Simulation summary

Task: estimate the r2SCAN+rVV10 result for interstitial Na in α-GeSe in Pnma (remark: this charge state isn't settled).
Answer: d_min(Na–Se), q = +1 2.61 angstrom

Q: What does PBEsol ΔSCF on HSE06 geometries give for a Si atom (bonded to 3 Si at 2.36 to 2.49 Å; 2.1 Å from the defect's centre; 7.0 Å into the Si from the interface) at a Si vacancy (charge 0; 6.7 Å into the Si from the interface) in a stack of SiO₂-on-silicon system with (110) substrate orientation (remark: atoms' shifts narrowly missed their lab check; one small model of the interface; the frozen core made Si's shifts 12% too large in test molecules)?
A: The Si 2p CLS vs. the average BE inside defect-free Si is 0.01 eV, the initial-state Si 2p CLS vs. the mean line of the defect-free Si interior is 0.43 eV and the final-state component of the Si 2p CLS (vs. defect-free Si interior average) is -0.42 eV.

Task: estimate the LAK on r2SCAN geometries result for an O atom (bonded to 2 Ga and 1 Zn; 3.34 Å from the defect) at an O vacancy holding one H (charge -1; as H on metal; the missing O was bonded to 1 Ga and 3 Zn; nearest metals Zn at 2.0 Å, Ga at 2.0 Å, In at 2.1 Å, Zn at 2.8 Å and Ga at 2.9 Å) in non-crystalline InGaZnO₄ formed by cooling at 3 kelvin per picosecond (remark: such values missed their lab check; a learned potential made the glass; metals trap two of the electrons, and in HSE06 such forms are almost never as stable as charge +1).
Answer: C_Q(¹⁷O) 4.72 MHz

Task: estimate the LDA on r2SCAN+rVV10 geometries result for an Gd_Hf + V_O complex at the (010)-plane 180° domain wall in Pca2₁ orthorhombic HfO₂ (with the tetragonal pattern kept and the polar layers in register, charge +1, defect at (0, 0, 0) and (0.25, -0.25, 0.25) of the non-polar parent's cell, 3-fold O site, one defect per 53 Å² of wall) (remark: not checked against measurements; uncorrected for its images' field, which can attract the wall; the defect changes its form as the wall passes).
Answer: absolute value of the defect energy difference between the two domains 0.110 eV

Q: What does harmonic transition-state theory on r2SCAN+rVV10//rev-vdW-DF2 give for the reaction Ir(EtCp)(CO)2* + O* → Ir(cyclo[C(CHCH3)CHCHCHCH])(CO)2* + OH* on Ir(111) (remark: the same calculation in rev-vdW-DF2 missed its lab check on barriers)?
A: The log10 of the site-normalized forward rate constant in s⁻¹ at unit coverages, 200 °C is 2.2, the log10 of the site-normalized forward rate constant in s⁻¹ at unit coverages, 300 °C is 4.1, the log10 of the site-normalized forward rate constant in s⁻¹ at unit coverages, 400 °C is 5.5 and the log10 k_b (s⁻¹ per site, unit coverages) at 300 °C is -0.3.

Q: What does r2SCAN-D4//ωB97X-D3(BJ) give for the gas-phase dissociation Si(iPr)4 → Si(iPr)3 + iPr (remark: not checked against measurements)?
A: The BDE(0 K) is 3.07 eV.

Q: What does HSE06 give for fluorine at the carbon position next to the fluorine interstitial (F_{C}–Fᵢ) in 4H-carborundum (in its lowest form at each charge) (remark: not checked against measurements)?
A: The Ω_rel for q = +1 with E_F at the valence-band maximum is 11.0 Å3, the relaxation volume (charge state +1, electron reservoir at the CBM) is 11.3 Å3, the formation energy shift per percent of tensile biaxial (001) strain, q = +1, at E_F = E_V is -325 meV/%, the strain derivative of the defect formation energy for uniaxial stress along [100] (tensile strain positive), charge state +1, E_F at the VBM, minimum over defect orientations is -151 meV/% and the strain coefficient of the formation energy (tension positive) for uniaxial loading along [100] with free lateral relaxation, most positive over orientations, charge +1, Fermi level at E_V is -83 meV/%.

Task: estimate the HSE06 ΔSCF on r2SCAN+rVV10 geometries result for a Mg atom (bonded to 4 C, and to 2 N and Al of the surface) of intact adsorbed MgCp2 on pristine AlN(101̄0) (coverage 1.08 per nm²) (remark: its lab check passed, but had no case like this; partly dissociated, with a bond stretched by over 18%; its calibration, in a metal, may not carry over).
Answer: Mg 2p3/2 XPS binding energy referred to the vacuum level of the surface before adsorption and calibrated to a single measured peak 55.87 eV